DFT results

formula, space group, system, functional, result
HfIn3Rh8, "P3m1, no. 156", -, DFT (PBEsol), DOS near EF (about ±0.4 eV) 0.877 states/eV per atom
Ag4Mg8Pd2SiSn, "C2/m, no. 12", -, DFT (PBEsol), DOS near EF (about ±0.4 eV) 0.291 states/eV per atom
Al2Ba3O9Sc, "P-3m1, no. 164", -, DFT (r2SCAN), DOS near EF (about ±0.4 eV) 0.842 states/eV per atom
As2Ge3S3Te3, "R3m, no. 160", -, r²SCAN+rVV10, DOS near EF (about ±0.4 eV) 0.191 states/eV per atom
HfCo2Sn, P4/mmm, -, DFT (PBEsol), DOS near EF (about ±0.4 eV) 0.811 states/eV per atom; degree of spin polarisation around EF -7.24 %; largest atomic spin magnetic moment 0.535 μ_B; magnetocrystalline anisotropy energy (positive for an easy axis) 0.059 meV/atom; K_MCA (> 0 for an easy axis) 0.637 MJ/m³; element-resolved orbital moment for the most magnetic element 0.039 μ_B
AsHf6P3Sc2, "Amm2, no. 38", -, DFT (r2SCAN), DOS near EF (about ±0.4 eV) 0.598 states/eV per atom
C5Si2Ta2W, "P3m1, no. 156", -, SCAN+rVV10, DOS near EF (about ±0.4 eV) 0.355 states/eV per atom
CZGS (Cu2ZnGeS4), "Ama2, no. 40", +1.5% biaxial (100) strain at constant perpendicular cell length, DFT (PBEsol), DOS near EF (about ±0.4 eV) 0.325 states/eV per atom; E_strained − E_unstrained 3.792 meV/atom; half-trace of the in-plane stress tensor (compression negative) 2.292 GPa